[LAK] PtSnS4 (Pma2) (remark: doubtful: it includes the strain energy of another functional's geometry): E − E(Imma ordering) = -12.92 meV per atom